At the DFT (r2SCAN) level, CoMnO₃ [R3̄, rhombohedral] shows a density of 5.68 g/cm³, an energy above competing phases of -6 meV/atom and a cohesive energy of 5.03 eV/atom.

According to r2SCAN+rVV10, Bi2IrI3 [C2/m] has a density of 8.13 g/cm³, an energy above competing phases of 157 meV/atom and a cohesive energy of 3.04 eV/atom.

At the DFT (r2SCAN) level, Ca2LuNi9 [R-3m] shows a density of 7.78 g/cm³, an energy above competing phases of 5 meV/atom, a cohesive energy of 4.41 eV/atom and a states at Fermi level of 0.62 per eV per atom.

According to DFT (PBE), Hf₂ZnGa [I4/mmm, tetragonal] has a density of 11.20 g/cm³, an energy above competing phases of 69 meV/atom, a cohesive energy of 4.43 eV/atom and a states at Fermi level of 0.73 per eV per atom.

At the DFT (r2SCAN) level, sodium tetrahydroborate [P4₂/nmc, tetragonal] shows a density of 1.17 g/cm³ and a cohesive energy of 3.15 eV/atom. When NaBH4 (phase not stated) is measured, the density is 1.07 g/cm³ (298 K, cubic crystals).

At the DFT (r2SCAN) level, Tb₂AgTl [P4/mmm, tetragonal] shows a density of 10.25 g/cm³, an energy above competing phases of 25 meV/atom and a states at Fermi level of 0.76 per eV per atom.

According to r2SCAN+rVV10, K₂NiBr₆ [P4/mnc, tetragonal] has a density of 4.08 g/cm³, an energy above competing phases of 40 meV/atom and a cohesive energy of 2.83 eV/atom.

At the DFT (PBE) level, Ti₂Ni₂In [P4/mbm, tetragonal] shows a density of 7.21 g/cm³, an energy above competing phases of -66 meV/atom, a cohesive energy of 4.89 eV/atom and a states at Fermi level of 0.62 per eV per atom.